Within ωB97M-V//ωB97X-D3(BJ), gaseous HfCpMe3 (name: (cyclopentadienyl)trimethylhafnium) is found to have a C 2p weight in the hole orbital created by vertical ionization of 83 %, a Hf 5d weight in the hole orbital created by vertical ionization of 8 % and an rms radius of the hole orbital for vertical ionization of 2.3 Å.